DFT results

Task: estimate the r2SCAN meta-GGA result for Zn substituting for Tl in Fr2TlRhF6 (space group Fm-3m) (1 in 4).
Answer: unit cell dimension a 9.206 angstrom, average of the 6 shortest interatomic distances from the doping site 2.547 angstrom and ΔV_atom/V_atom -3.296 %

Task: estimate the r2SCAN+D3(BJ) result for a (010) slab of Y2Rh2Zn (space group Immm, no. 71) (film 11.6 angstroms in thickness).
Answer: electronic density of states near the Fermi level (within about 0.2 eV) 0.515 states/eV per atom

Q: What does DFT (PBEsol) give for N substituting for S in Cu2SnSSe2 (space group Cm) (1 in 6)?
A: The unit cell dimension a is 6.690 angstrom, the unit cell dimension b is 11.72 angstrom, the c-axis lattice parameter is 6.442 angstrom, the average of the 2 shortest interatomic distances from the doping site is 1.956 angstrom and the ΔV_atom/V_atom is -2.856 %.

Task: estimate the DFT (PBEsol) result for a (100)-oriented film of BaRuIrAs2 (approximately 8 Å thick, with Co on the outermost Ru sites).
Answer: electronic density of states near the Fermi level (within about 0.2 eV) 0.450 states/eV per atom, spin polarization near the Fermi level -36.73 % and maximum atom-resolved spin moment 0.670 Bohr magnetons